Calculations on RbBiCu2F8 in I422 with DFT (r2SCAN) yield a mean electron effective mass of 9.80 m_e.

Calculations on EuV2PoO8 in I-4m2 with DFT (r2SCAN) yield a mean electron effective mass of 3.60 m_e.